Calculated properties

We ran HSE06 on LiMgIn2P3 (space group I-4m2) and found that its computed smallest direct gap is 1.68 eV. We ran r2SCAN+U+rVV10 on beta-Cr2P2O7 and found that its magnetic moment is 0.0 μB per atom. When HgGaBS4 (space group I-4) is calculated with r2SCAN+rVV10, the formation enthalpy is -0.5 eV atom⁻¹. When Na3CoFeO5 (space group C2) is calculated with r2SCAN, the theoretical density is 3.24 g/cm³, the E_compound − E_competing phases is 162 meV/atom and the cohesive energy of the solid is 4.16 eV atom⁻¹. When CmW4C4 (space group I4/m) is calculated with r2SCAN, the theoretical density is 14.98 g/cm³, the E_compound − E_competing phases is 61 meV/atom, the cohesive energy of the solid is 7.49 eV atom⁻¹ and the density of states at the Fermi level is 0.46 per eV per atom. We ran r2SCAN on TiNi2Be3 (space group Pmn21) and found that its formation enthalpy is -0.5 eV atom⁻¹. When Cs3VBr2Cl3 (space group Cmcm) is calculated with r2SCAN+U, the formation enthalpy is -1.9 eV atom⁻¹. We ran LDA on V2Pt3 (space group I4/mmm) and found that its formation enthalpy is -0.6 eV atom⁻¹. We ran r2SCAN+U on FeVMoO7 (space group Pmn21) and found that its formation enthalpy is -2.0 eV atom⁻¹. When HfAuIn (space group F-43m) is calculated with r2SCAN, the V/N is 22 Å3/atom. We ran r2SCAN on AgInCr4S8 (space group F-43m) and found that its formation enthalpy is -1.0 eV atom⁻¹. We ran r2SCAN on CsNaThF6 (space group R-3) and found that its elastic shear modulus is 15.1 GPa and its Young's modulus E is 39.1 GPa. We ran RPBE on NaCuS (space group P4/nmm) (compare: mixture) and found that its RPBE equilibrium volume is 17.87 Å3/atom and its E_form (GGA-RPBE) is -0.576 eV atom⁻¹. When YBiSe3 (space group Pnma) is calculated with r2SCAN+rVV10, the V/N is 26 Å3/atom. When Ti2ZnN (space group Cmcm) is calculated with r2SCAN, the E_compound − E_competing phases is -12 meV/atom. When Sr4MnSnO8 (space group P4/mmm) is calculated with r2SCAN+U, the magnetic moment is 0.0 μB per atom. When CsMoP2Te7 (space group C2) is calculated with r2SCAN, the formation enthalpy is -0.1 eV atom⁻¹. When ReRuP (space group Pnma) is calculated with r2SCAN, the theoretical density is 13.33 g/cm³, the E_compound − E_competing phases is 75 meV/atom, the cohesive energy of the solid is 6.09 eV atom⁻¹ and the density of states at the Fermi level is 0.18 per eV per atom. We ran r2SCAN on Ba2Au15As2 (space group R-3m) and found that its magnetic moment is 0.0 μB per atom. We ran PBE on B2O3 (space group P-62m) and found that its formation enthalpy is -2.4 eV atom⁻¹. Measurements on B2O3 (phase not stated) find a formation enthalpy of -1273.5 kJ/mol, or -2.6398 eV/atom (298.15 K). We ran r2SCAN+rVV10 on KZnBi (space group P63/mmc) and found that its theoretical density is 5.32 g/cm³, its E_compound − E_competing phases is -29 meV/atom, its cohesive energy of the solid is 2.08 eV atom⁻¹ and its density of states at the Fermi level is 0.015 per eV per atom. We ran PBE on Ti5SnBS3 (space group P63mc) and found that its bulk modulus is 131 GPa. We ran r2SCAN+rVV10 on RbAsF6 (space group R-3) and found that its formation enthalpy is -2.7 eV atom⁻¹. When Cs2MnVCl6 (space group Fm-3m) is calculated with PBE, the magnetic moment is 0.0 μB per atom.